Computed values

HfSnSe4 (space group P2/m) | PBE+D3(BJ) | formation energy per atom: -0.80 eV/atom
LaNbO4 (space group Pmc21) | DFT (PBE) | formation energy per atom: -3.11 eV/atom
Bi2OSeTe (space group R3m) | r2SCAN+rVV10 (remark: doubtful: it includes the strain energy of another functional's geometry) | formation energy per atom: -0.54 eV/atom
BiP, freestanding sheet | DFT (PBEsol) | formation energy per atom: 0.20 eV/atom